HSE06 on r²SCAN geometries run on low-density a-InGaZnO4 (ρ = 4.75 g/cm³), Ga atom (bonded to 4 O at 1.81 to 1.91 Å) (the 2nd highest in coupling of 3 such), no defects, quench #6 (remark: such values missed their lab check; a learned potential made the glass; the sign means little, as η is near 1) finished: quadrupole coupling C_Q of ⁷¹Ga = -15.2 MHz